crystal & symmetry & functional & enthalpy of mixing ΔH_mix from the R-3 end members Nb₂O₃ and Ta₂O₃ [meV atom⁻¹] \\
\hline
ordered Ta₀.₂₅Nb₁.₇₅O₃ & R3, no. 146 & HSE06 & -21.52 \\
Ta3NbO6 & P-1 & HSE06 & -18.09 \\